At the SevenNet-0 (machine-learned potential) level, Co4Ni6CuRu (I4/mmm, No. 139) shows a bulk modulus of 225 GPa.

According to PBEsol, ordered In0.5Ga0.5As (P4/mmm, No. 123) has a bulk modulus of 76 GPa.

According to PBEsol, KRb3AuBr2Cl (Pm, No. 6) has a bulk modulus of 14 GPa.

At the PBEsol level, Sr2Pd6Sn (C2/m) shows a bulk modulus of 103 GPa.

According to HSE06, Nb3Ru4Ga (R-3m, No. 166) has a bulk modulus of 262 GPa.

According to PBEsol, BaLaZn4 (P6/mmm, No. 191) has a bulk modulus of 41 GPa.

According to PBEsol, VIr3In2 (P4/mmm, No. 123) has a bulk modulus of 221 GPa.

At the PBEsol level, CoPdNi4 (Cmmm, No. 65) shows a bulk modulus of 224 GPa.

According to r²SCAN, Y4InSe2S (I4/mmm, No. 139) has a bulk modulus of 74 GPa.

At the PBEsol level, Pt4Cu5Ge (P-1, No. 2) shows a bulk modulus of 212 GPa.

According to MACE-MPA-0 (machine-learned potential), NbPt3 (I4/mmm, No. 139) has a bulk modulus of 274 GPa.

According to EAM (force field), ZrTa5Mo6 (Immm) has a bulk modulus of 211 GPa.

According to PET-OMat-S (machine-learned potential), ordered Ga0.2Al0.8N (I4/m, No. 87) has a bulk modulus of 264 GPa.

According to PET-OMat-S (machine-learned potential), La2PtAs2 (P6_3/mmc, No. 194) has a bulk modulus of 84 GPa.

According to Stillinger-Weber (force field), Zn2CdHgTe3Se (Cm, No. 8) has a bulk modulus of 53 GPa.

According to PET-OMat-S (machine-learned potential), Co5Pt3Ge4 (Pm, No. 6) has a bulk modulus of 174 GPa.

At the PBEsol level, KRb5Br6 (Cm, No. 8) shows a bulk modulus of 14 GPa.

At the SevenNet-0 (machine-learned potential) level, ZnSnAsSb (I212121) shows a bulk modulus of 47 GPa.

At the PBEsol level, TiCoAs (Pnma, No. 62) shows a bulk modulus of 199 GPa.

According to SevenNet-l3i5 (machine-learned potential), Ti4Co5Ag (P4/mmm, No. 123) has a bulk modulus of 154 GPa.

According to MACE-MPA-0 (machine-learned potential), Ba2Au6AgZn (C2/m, No. 12) (remark: doubtful) has a bulk modulus of 50 GPa.

According to MACE-MPA-0 (machine-learned potential), K3MgZn2As3O12 (C2, No. 5) has a bulk modulus of 46 GPa.

According to PBEsol, Sr2Ga3 (Cmcm, No. 63) has a bulk modulus of 39 GPa.

According to PBEsol, B4AsP3 (P-43m, No. 215) has a bulk modulus of 162 GPa.

At the PBEsol level, Ru3Ir2Ni (P3m1, No. 156) shows a bulk modulus of 337 GPa.

According to PET-MAD-S 1.6 (machine-learned potential), CsSrSbBr6 (P312, No. 149) has a bulk modulus of 11 GPa.

At the PBEsol level, AgInS2O8 (C2/m) shows a bulk modulus of 37 GPa.

According to r²SCAN, SrMg6Al2 (P4/mmm, No. 123) has a bulk modulus of 41 GPa.

At the EAM (force field) level, Co5Ni4Cu3 (Cm, No. 8) shows a bulk modulus of 159 GPa.

According to PBEsol, Ca3Ga2Ge2 (Immm, No. 71) has a bulk modulus of 52 GPa.

According to PBEsol, Co2PdNi2 (I4/mmm, No. 139) has a bulk modulus of 224 GPa.

According to PBEsol, RhCu4Zn5 (P4/mmm, No. 123) has a bulk modulus of 147 GPa.